Calculations on CoMgSb (space group F-43m) with MS1 yield a cell volume per atom of 17.9 Å³/atom.